Computed values

Compound & Symmetry & Case & Method & Result \\
\hline
ZrAu2Ga & - & (110) slab, ca. 9 Å thick & MS-PBEl & density of states within about 0.2 eV of the Fermi level 0.652 states/eV per atom \\
LaRh2Si2N(100) & I4/mmm & d_slab = 4.0 Å & HSE06 & density of states within about 0.2 eV of the Fermi level 0.430 states/eV per atom \\
Fe7Co2 & P-3m1 & (0001) surface, 21.8 Å film & r²SCAN+rVV10 & density of states within about 0.2 eV of the Fermi level 0.461 states/eV per atom; spin polarisation near the Fermi level -38.26 %; largest spin moment on one atom 3.068 μB \\
UIrSi3 & I4mm & - & PBEsol & density of states within about 0.2 eV of the Fermi level 1.378 states/eV per atom; spin polarisation near the Fermi level 66.64 %; largest spin moment on one atom 1.910 μB \\
Rh2Al3 & P-3m1 & - & r²SCAN & density of states within about 0.2 eV of the Fermi level 0.551 states/eV per atom \\
WNi8(001) & I4/mmm & d_slab = 5.3 Å & PBEsol & density of states within about 0.2 eV of the Fermi level 1.556 states/eV per atom \\
LaZrPd2Sb2 & P-3m1 & - & HSE12 & density of states within about 0.2 eV of the Fermi level 0.369 states/eV per atom \\
InGe6Te8 & R-3 & 2D sheet, 1 ML & HSE06 & density of states within about 0.2 eV of the Fermi level 0.457 states/eV per atom \\
Y2CoAl & P4/mmm & (110) surface, 7.2 Å film & WC & density of states within about 0.2 eV of the Fermi level 0.948 states/eV per atom; spin polarisation near the Fermi level -12.30 %; largest spin moment on one atom 1.083 μB \\
MgV4GaC2(11-20) & P-6m2 & d_slab = 7.3 Å & PBEsol & density of states within about 0.2 eV of the Fermi level 0.841 states/eV per atom \\
ZrPdSi(10-10) & P-62m & d_slab = 11.4 Å & r²SCAN & density of states within about 0.2 eV of the Fermi level 0.569 states/eV per atom \\
VMo(110) & P4/nmm & d_slab = 10.8 Å & HSE06 & density of states within about 0.2 eV of the Fermi level 0.652 states/eV per atom \\